Computed values

Within r²SCAN ΔSCF on r²SCAN+rVV10 geometries, a C atom (in C2H5; bonded to 3 H and C) of reacted AlEt3 (split into C4H10AlF (with F from the slab, on F) and C2H5 (on Si)) on β-Si3N4(0001) with 6.0 F and 6.0 NH per nm² (coverage 0.67 per nm²) (remark: its lab check passed, but had no case like this; other products may be lower) is found to have a C 1s BE (vs. E_vac of the adsorbate-free surface, one-point calibration to experiment) of 290.23 eV.

A C atom (in C5H2F6O2; bonded to H and 2 C) of reacted hexafluoroacetylacetone (enol) (inserted into a surface Ge-Si bond) on dimerized (100) face of Si₀.₅Ge₀.₅, each dimer carrying OH on its silicon atom and H on its germanium atom, with the OH groups zigzagging from side to side along the row (surface coverage 0.82 nm⁻²) was studied in HSE06 ΔSCF on r²SCAN+rVV10 geometries (remark: its lab check passed, but had no case like this; one random arrangement of the alloy; other products may be lower), where its C 1s BE (vs. E_vac of the adsorbate-free surface, one-point calibration to experiment) equals 289.06 eV.